DFT results

With HSE06 on r2SCAN geometries, we obtain for an O atom (bonded to 1 In and 2 Ga; 2.63 Å from the defect) at an O vacancy holding one H (charge -1; as H on metal; the missing O was bonded to 1 Ga and 2 Zn; nearest metals Zn at 1.6 Å, Zn at 1.9 Å, Ga at 2.0 Å, Zn at 2.9 Å and Ga at 3.3 Å) in amorphous 1:1:2 indium-gallium-zinc oxide (remark: such values missed their lab check; a learned potential made the glass; it may ionize in a larger cell; metals trap two of the electrons, and in HSE06 such forms are almost never as stable as charge +1) a ¹⁷O NMR quadrupolar coupling parameter C_Q of 5.30 MHz.

With HSE06 on r2SCAN geometries, we obtain for an O atom (of a hydroxyl; neighbours Zn at 2.05 Å (which has 5 O), Zn at 2.11 Å (5 O), In at 2.23 Å (5 O); H at 0.976 Å; 0.98 Å from the defect) at interstitial H (charge -1; as a hydroxyl; nearest metals Zn at 2.5 Å, Zn at 2.6 Å, Ga at 2.7 Å, In at 2.8 Å and Ga at 3.0 Å) in amorphous 2:1:1 indium-gallium-zinc oxide (remark: such values missed their lab check; a learned potential made the glass; the structure isn't a minimum in HSE06; metals trap two of the electrons, and in HSE06 such forms are almost never as stable as charge +1; includes a lasting rearrangement of the glass) a ¹⁷O NMR quadrupolar coupling parameter C_Q of -5.52 MHz and an EFG asymmetry parameter η of 0.51.

With DFT (r2SCAN), we obtain for an O atom (bonded to 3 In and 1 Ga; to 3 In without the defect; 3.56 Å from the defect) at interstitial H (charge -1; as a hydroxyl; nearest metals In at 2.4 Å, In at 2.5 Å, In at 2.6 Å, In at 2.7 Å and In at 2.9 Å) in amorphous 10:1:1 indium-gallium-zinc oxide (remark: such values missed their lab check; a learned potential made the glass; the structure isn't a minimum in HSE06; it may ionize in a larger cell; metals trap two of the electrons, and in HSE06 such forms are almost never as stable as charge +1; includes a lasting rearrangement of the glass) a ¹⁷O NMR quadrupolar coupling parameter C_Q of -2.36 MHz and an EFG asymmetry parameter η of 0.86.

With LAK on r2SCAN geometries, we obtain for an O atom (bonded to 4 In; 3.99 Å from the defect) at an O vacancy (charge 0; the missing O was bonded to 4 In; nearest metals In at 2.0 Å, In at 2.1 Å, In at 2.3 Å, In at 2.4 Å and In at 3.5 Å) in amorphous indium-zinc oxide (5:1 In:Zn) (remark: such values missed their lab check; a learned potential made the glass; it may ionize in a larger cell) a ¹⁷O NMR quadrupolar coupling parameter C_Q of -0.99 MHz.

Calculations on an O atom (bonded to 1 In and 2 Ga; to 2 In and 2 Ga without the defect; 2.60 Å from the defect) at an O vacancy holding one H (charge +1; as H on metal; the missing O was bonded to 2 In, 1 Ga and 1 Zn; nearest metals In at 2.1 Å, In at 2.2 Å, Ga at 2.2 Å, Zn at 2.6 Å and Zn at 3.6 Å) in amorphous In-Ga-Zn oxide (In:Ga:Zn = 1:3:2) with DFT (r2SCAN) (remark: such values missed their lab check; a learned potential made the glass) yield a ¹⁷O NMR quadrupolar coupling parameter C_Q of 5.59 MHz and an EFG asymmetry parameter η of 0.05.

With LAK on r2SCAN geometries, we obtain for an O atom (bonded to 3 In; 3.95 Å from the defect) at an O vacancy (charge +2; the missing O was bonded to 1 In and 2 Ga; nearest metals In at 2.2 Å, Ga at 2.2 Å, Ga at 2.3 Å, In at 3.4 Å and Zn at 3.4 Å) in amorphous 2:3:1 indium-gallium-zinc oxide (remark: such values missed their lab check; a learned potential made the glass) a ¹⁷O NMR quadrupolar coupling parameter C_Q of 4.77 MHz.

With LAK on r2SCAN geometries, we obtain for an O atom (bonded to 4 Zn at 1.91 to 2.17 Å) in amorphous indium-zinc oxide (1:5 In:Zn) (defect-free, melt-quenched sample 2) (remark: such values missed their lab check; a learned potential made the glass) a ¹⁷O NMR quadrupolar coupling parameter C_Q of 2.37 MHz.

With DFT (r2SCAN), we obtain for an O atom (bonded to 3 Zn at 1.89 to 1.92 Å) in amorphous indium-zinc oxide (1:3 In:Zn) (defect-free, melt-quenched sample 1) (remark: such values missed their lab check; a learned potential made the glass) a ¹⁷O NMR quadrupolar coupling parameter C_Q of 3.86 MHz and an EFG asymmetry parameter η of 0.67.

Calculations on an O atom (bonded to 1 In, 1 Ga and 2 Zn; 2.71 Å from the defect) at an O vacancy holding one H (charge +1; as H on metal; the missing O was bonded to 1 In and 2 Ga; nearest metals Ga at 1.7 Å, In at 2.2 Å, Ga at 2.5 Å, Zn at 3.0 Å and Ga at 3.5 Å) in a-InGaZnO4 at a low density of 5.53 g/cm³ with HSE06 on r2SCAN geometries (remark: such values missed their lab check; a learned potential made the glass) yield a ¹⁷O NMR quadrupolar coupling parameter C_Q of 1.32 MHz.

Calculations on an O atom (bonded to 3 In and 1 Ga; 3.96 Å from the defect) at interstitial H (charge +1; as a hydroxyl; nearest metals Ga at 2.6 Å, In at 2.6 Å, In at 2.6 Å, In at 3.0 Å and Zn at 3.2 Å) in amorphous In-Ga-Zn oxide (In:Ga:Zn = 3:1:1) with DFT (r2SCAN) (remark: such values missed their lab check; a learned potential made the glass; the sign means little, as η is near 1) yield a ¹⁷O NMR quadrupolar coupling parameter C_Q of -2.67 MHz and an EFG asymmetry parameter η of 0.94.

Calculations on an O atom (bonded to 2 In, 1 Ga and 1 Zn; to 2 In and 1 Zn without the defect; 2.49 Å from the defect) at interstitial H (charge -1; as H on metal; nearest metals In at 1.8 Å, In at 2.1 Å, Zn at 2.5 Å, Ga at 2.5 Å and Zn at 3.2 Å) in amorphous 4:2:3 indium-gallium-zinc oxide with HSE06 on r2SCAN geometries (remark: such values missed their lab check; a learned potential made the glass; usually not the lowest form at this charge) yield a ¹⁷O NMR quadrupolar coupling parameter C_Q of -2.02 MHz.

With DFT (r2SCAN), we obtain for an O atom (bonded to 3 In; 3.06 Å from the defect) at an O vacancy (charge +2; the missing O was bonded to 3 In; nearest metals In at 2.2 Å, In at 2.2 Å, In at 2.8 Å, In at 3.3 Å and In at 3.6 Å) in amorphous indium-zinc oxide (2:1 In:Zn) (remark: such values missed their lab check; a learned potential made the glass; includes a lasting rearrangement of the glass) a ¹⁷O NMR quadrupolar coupling parameter C_Q of 3.33 MHz and an EFG asymmetry parameter η of 0.31.

With HSE06 on r2SCAN geometries, we obtain for an O atom (bonded to 1 In and 2 Ga; 3.27 Å from the defect) at interstitial H (charge -1; as a hydroxyl; nearest metals Zn at 2.5 Å, In at 2.8 Å, In at 2.8 Å, Ga at 3.0 Å and Ga at 3.1 Å) in amorphous In-Ga-Zn oxide (In:Ga:Zn = 4:1:1) (remark: such values missed their lab check; a learned potential made the glass; it may ionize in a larger cell; metals trap two of the electrons, and in HSE06 such forms are almost never as stable as charge +1) a ¹⁷O NMR quadrupolar coupling parameter C_Q of 5.90 MHz.

With DFT (r2SCAN), we obtain for an O atom (bonded to 2 Ga and 1 Zn at 1.80 to 1.93 Å) in amorphous gallium-zinc oxide (1:1 Ga:Zn) (defect-free, melt-quenched sample 1) (remark: such values missed their lab check; a learned potential made the glass) a ¹⁷O NMR quadrupolar coupling parameter C_Q of 5.48 MHz and an EFG asymmetry parameter η of 0.47.

Calculations on an O atom (bonded to 2 In and 2 Zn at 1.98 to 2.16 Å) in amorphous 2:1:3 indium-gallium-zinc oxide (defect-free, melt-quenched sample 1) with r2SCAN with semicore states (remark: such values missed their lab check; a learned potential made the glass) yield a ¹⁷O NMR quadrupolar coupling parameter C_Q of 1.77 MHz.

Calculations on an O atom (bonded to 1 Ga and 2 Zn; 2.85 Å from the defect) at interstitial H (charge +1; as a hydroxyl; nearest metals Zn at 2.4 Å, Zn at 2.5 Å, Zn at 2.5 Å, Zn at 2.6 Å and Zn at 2.6 Å) in amorphous gallium-zinc oxide (1:5 Ga:Zn) with HSE06 on r2SCAN geometries (remark: such values missed their lab check; a learned potential made the glass) yield a ¹⁷O NMR quadrupolar coupling parameter C_Q of 4.75 MHz.

Calculations on an O atom (bonded to 4 Zn; to 3 Zn without the defect; 2.82 Å from the defect) at an O vacancy holding one H (charge -1; as H on metal; the missing O was bonded to 1 In and 3 Zn; nearest metals Zn at 1.6 Å, Zn at 1.8 Å, In at 2.0 Å, Zn at 2.1 Å and Zn at 3.5 Å) in amorphous 1:1:4 indium-gallium-zinc oxide with DFT (r2SCAN) (remark: such values missed their lab check; a learned potential made the glass; it may ionize in a larger cell; metals trap two of the electrons, and in HSE06 such forms are almost never as stable as charge +1) yield a ¹⁷O NMR quadrupolar coupling parameter C_Q of 2.33 MHz and an EFG asymmetry parameter η of 0.66.

Calculations on an O atom (bonded to 3 Ga; 3.04 Å from the defect) at an O vacancy (charge +2; the missing O was bonded to 1 In and 2 Ga; nearest metals Ga at 1.7 Å, Ga at 1.9 Å, In at 2.2 Å, In at 3.2 Å and Ga at 3.5 Å) in amorphous In-Ga oxide (In:Ga = 1:2) with LAK on r2SCAN geometries (remark: such values missed their lab check; a learned potential made the glass) yield a ¹⁷O NMR quadrupolar coupling parameter C_Q of 5.27 MHz.

With DFT (r2SCAN), we obtain for an O atom (bonded to 3 In; 3.22 Å from the defect) at interstitial H (charge -1; as a hydroxyl; nearest metals In at 2.7 Å, In at 2.8 Å, In at 2.9 Å, In at 3.0 Å and In at 3.1 Å) in amorphous In2O3 (a-In2O3) (remark: such values missed their lab check; a learned potential made the glass; it may ionize in a larger cell; metals trap two of the electrons, and in HSE06 such forms are almost never as stable as charge +1) a ¹⁷O NMR quadrupolar coupling parameter C_Q of 4.62 MHz and an EFG asymmetry parameter η of 0.67.

With DFT (r2SCAN), we obtain for an O atom (bonded to 2 In and 2 Ga; 3.09 Å from the defect) at an O vacancy holding one H (charge -1; as H on metal; the missing O was bonded to 1 In and 3 Ga; nearest metals Ga at 1.5 Å, Ga at 2.1 Å, Ga at 2.1 Å, In at 2.3 Å and In at 3.5 Å) in amorphous indium-gallium oxide (1:5 In:Ga) (remark: such values missed their lab check; a learned potential made the glass; metals trap two of the electrons, and in HSE06 such forms are almost never as stable as charge +1) a ¹⁷O NMR quadrupolar coupling parameter C_Q of 3.08 MHz and an EFG asymmetry parameter η of 0.48.

Calculations on an O atom (bonded to 3 Ga; 2.47 Å from the defect) at interstitial H (charge -1; as H on metal; nearest metals Ga at 1.6 Å, Ga at 1.9 Å, Ga at 2.6 Å, Zn at 2.7 Å and Zn at 3.2 Å) in amorphous gallium-zinc oxide (2:1 Ga:Zn) with HSE06 on r2SCAN geometries (remark: such values missed their lab check; a learned potential made the glass; usually not the lowest form at this charge) yield a ¹⁷O NMR quadrupolar coupling parameter C_Q of 5.74 MHz.

Calculations on an O atom (bonded to 3 Ga; 3.74 Å from the defect) at interstitial H (charge +1; as a hydroxyl; nearest metals Ga at 2.4 Å, In at 2.5 Å, Ga at 2.5 Å, Zn at 2.6 Å and Ga at 2.9 Å) in amorphous 2:2:1 indium-gallium-zinc oxide with HSE06 on r2SCAN geometries (remark: such values missed their lab check; a learned potential made the glass) yield a ¹⁷O NMR quadrupolar coupling parameter C_Q of 4.25 MHz.

Calculations on an O atom (neighbours Ga at 1.82 Å (which has 4 O), In at 2.13 Å (5 O), In at 2.34 Å (6 O); 3.25 Å from the defect) at an O vacancy holding two H (charge 0; as two H on metals; the missing O was bonded to 2 In and 1 Ga; nearest metals Ga at 1.9 Å, In at 2.1 Å, In at 2.2 Å, Ga at 3.6 Å and In at 3.7 Å) in amorphous In-Ga oxide (In:Ga = 1:1) with HSE06 on r2SCAN geometries (remark: such values missed their lab check; a learned potential made the glass; the sign means little, as η is near 1) yield a ¹⁷O NMR quadrupolar coupling parameter C_Q of -4.09 MHz and an EFG asymmetry parameter η of 0.89.

Calculations on an O atom (neighbours Ga at 1.83 Å (which has 4 O), Zn at 1.96 Å (4 O), Zn at 2.05 Å (4 O), In at 2.48 Å (6 O); 2.5 Å from the defect) at interstitial H (charge -1; as H on metal; nearest metals In at 1.8 Å, Zn at 1.9 Å, In at 2.3 Å, Ga at 2.5 Å and Zn at 3.4 Å) in amorphous 5:1:3 indium-gallium-zinc oxide with DFT (r2SCAN) (remark: such values missed their lab check; a learned potential made the glass; usually not the lowest form at this charge) yield a ¹⁷O NMR quadrupolar coupling parameter C_Q of 3.06 MHz and an EFG asymmetry parameter η of 0.29.